First-principles data

Q: What does r2SCAN meta-GGA give for hexagonal GdCuO2 in P63/mmc (at 3 GPa)?
A: The volume is 15.6 Å³ per atom.

Task: estimate the GAM result for trigonal TaVCN in P-3m1.
Answer: mean density of states in a window of roughly ±0.2 eV centred on EF 0.628 states/eV per atom

Task: estimate the DFT (PBEsol) result for trigonal HgMg5S3Se3 in P3m1.
Answer: volume 24.8 Å³ per atom

Q: What does DFT-LDA give for CaPdGa2Sn in I4mm?
A: The mean density of states in a window of roughly ±0.2 eV centred on EF is 0.361 states/eV per atom.

Q: What does sX-LDA give for monoclinic InSbS3 in C2/m?
A: The theoretical band gap is 1.36 eV.

Task: estimate the HSE06 hybrid DFT result for orthorhombic CdMgSeTe in I212121.
Answer: theoretical band gap 2.14 eV

Task: estimate the HSE06 hybrid DFT result for monoclinic Zn6TaV3O16 in Cm.
Answer: volume 11.5 Å³ per atom

Task: estimate the MS0 result for orthorhombic PdSi (-1.2% uniaxial strain along [001]).
Answer: mean density of states in a window of roughly ±0.2 eV centred on EF 0.254 states/eV per atom, energy relative to the unstrained structure 0.735 meV/atom and σ_uniaxial (tensile > 0) -1.524 GPa

Task: estimate the DFT (PBEsol) result for rhombohedral Li4AgCl5 in R3m.
Answer: volume 21.2 Å³ per atom

Q: What does HSE06 hybrid DFT give for hexagonal NbPtZn in P-6m2?
A: The volume is 15.3 Å³ per atom.

Q: What does DFT (PBEsol) give for Tl2SnPbSe3 in Cm?
A: The formation enthalpy is -0.40 eV/atom.

Task: estimate the r2SCAN meta-GGA result for monoclinic Mg3ZnSe2Te2 in C2.
Answer: crystallographic density Dx 3.986 g/cm^3, average nearest-neighbor distance 2.567 Å, a 13.62 Å, b-axis length 6.138 Å, cell length c 6.130 Å and β (conventional cell) 116.3 degrees

Task: estimate the HSE06+BSE result for CsLi2TaS4 in I-42m.
Answer: binding energy Eb of the lowest-energy direct exciton 1.185 eV and E_opt (first bright exciton) 2.312 eV

Q: What does r2SCAN meta-GGA give for cubic TaAl3 in Pm-3m?
A: The wavenumber of the lowest-lying optical phonon at the Brillouin zone centre (negative if imaginary) is 206.0 cm-1.

Q: What does OFR2 give for cubic Ti3Te in Pm-3n?
A: The formation enthalpy is -0.37 eV/atom.

Q: What does TASK give for monoclinic In2Al4Se3S3 in Cm?
A: The theoretical band gap is 2.45 eV.

Q: What does DFT (PBEsol) give for orthorhombic CaCdZn2S4 in Amm2 (+1.5% uniaxial strain along [100], other dimensions held)?
A: The theoretical band gap is 1.60 eV.

Q: What does OFR2 give for tetragonal Ti2ZrNi in P4/mmm?
A: The volume is 16.3 Å³ per atom.

Q: What does r2SCAN+SOC give for orthorhombic V2Ni2PtPd in Pmm2 (-1.5% biaxial strain in the (100) plane)?
A: The mean density of states in a window of roughly ±0.2 eV centred on EF is 0.806 states/eV per atom, the energy relative to the unstrained structure is 7.184 meV/atom and the mean biaxial stress (tension positive) is -5.796 GPa.

Q: What does HSE06 hybrid DFT give for orthorhombic CdBeSSe in Pmn21 (+2.4% biaxial strain in the (001) plane)?
A: The theoretical Eg (direct) is 2.913 eV.

Q: What does r2SCAN meta-GGA give for tetragonal WCo2GeSi2 in P4mm?
A: The mean density of states in a window of roughly ±0.2 eV centred on EF is 0.596 states/eV per atom.

Task: estimate the r2SCAN meta-GGA result for monoclinic IrSnTe4 in C2/m (+1.5% uniaxial strain along [001]).
Answer: wavenumber of the lowest-lying optical phonon at the Brillouin zone centre (negative if imaginary) 59.73 cm-1

Task: estimate the MS0 result for monoclinic Ba4Pb2BiAsSb2 in Pm (on the lattice of Ba4Hg2BiAsSb2).
Answer: mean density of states in a window of roughly ±0.2 eV centred on EF 0.192 states/eV per atom

Q: What does r2SCAN+D3(BJ)-ATM give for trigonal BaInO6I in P312?
A: The electron effective mass m* is 0.52 mₑ.

Task: estimate the DFT (PBEsol) result for Sc2MgO4 in R3m.
Answer: bulk modulus B0 150 GPa

Q: What does DFT-LDA give for MoSSe in Pnma?
A: The volume is 16.6 Å³ per atom.

Task: estimate the DFT (PBEsol) result for tetragonal CuBS2 in I-42d (+3% biaxial strain in the (110) plane).
Answer: volume 14.4 Å³ per atom

Task: estimate the r2SCAN meta-GGA result for PbGe5 in P63mc (remark: without LO-TO splitting).
Answer: highest Γ-point phonon frequency 269 cm-1

Q: What does WC give for tetragonal Sr8BaLaZn2 in I4/mmm?
A: The mean density of states in a window of roughly ±0.4 eV centred on EF is 1.103 states/eV per atom and the alloy formation enthalpy from the P4/mmm parent compounds Sr4LaZn and Sr4BaZn is 11.00 meV/atom.

Q: What does DFT-LDA give for Hf4TaW3Si4 in I-42m?
A: The theoretical band gap is 0.00 eV.

Q: What does WC give for hexagonal LiCdSb in P63mc?
A: The formation enthalpy is -0.35 eV/atom.

Q: What does HISS give for tetragonal Ba4Sc4As3P in I4mm?
A: The mean density of states in a window of roughly ±0.4 eV centred on EF is 0.470 states/eV per atom and the alloy formation enthalpy from the P4/nmm parent compounds BaScAs and BaScP is 1.506 meV/atom.